Simulation summary

- Ni7Si3 (C2/m): PET-OMat-S (machine-learned potential) lowest optical phonon at the zone centre (negative if imaginary) 103.5 cm⁻¹
- Al5PtIr4 (P4/mmm, #123), Ge substitutional on Al (Ge_Al) (next to 8 Ir), 1 out of 20: DFT-PBEsol substitution energy 2.0 eV
- rutile GeO2 (P42/mnm): AM05 calculated widest gap near the Fermi level 1.829 eV, calculated gap between filled and empty levels 1.829 eV [experiment: band gap = 4.68 eV (rutile)]
- Zr3Hf2SSe9 (Cm, #8): rev-vdW-DF2 (remark: doubtful: the gap is so narrow that the bands may be inverted) mean electron effective mass 0.43 electron masses
- NiCa2N2 (I4/mmm, #139), As substitutional on N (As_N), 1 out of 12: DFT-HSE06 lattice constant a 3.628 Å, lattice constant c 12.39 Å, mean distance from the doped site to its nearest neighbour 2.145 Å, change in volume per atom 5.613 %
- SnPb3S3Se (R3m, #160), (11-20) surface plane, film thickness 8.4 Å: DFT-HSE06 ionization potential 4.8 eV
- Al3Ga2O8 (C2/m, #12): HSEsol calculated band gap 0.0 eV
- KLiMnCl6 (P312): PET-OMat-S (machine-learned potential) volume 27 Å³ per atom